Calculated properties

formula  system  theory  remark  energy barrier of the proposed pathway from the adsorbed reactant [eV]
reaction Mo(PhEt)* → Mo* + PhEt* on Mo(111)  PhEt: ethylbenzene  rev-vdW-DF2  this method missed its lab check; no saddle, as the path falls straight to the products  0.66